Task: estimate the r2SCAN on HSE06 geometries result for Be on Al's site next to Ge on Al's site in wurtzite AlN [P63mc] (charge -1, spin 1/2, about Cs symmetry, nucleus: N with 3 Al at 1.86 to 1.89 Å and 1 Ge at 2.00 Å, 2.0 Å from the atom with the most spin, mean of 2 alike) (remark: this charge is never the stable one).
Answer: ¹⁴N NQCC 1.42 MHz and atomic spin population (Voronoi partitioning) 0.145 electrons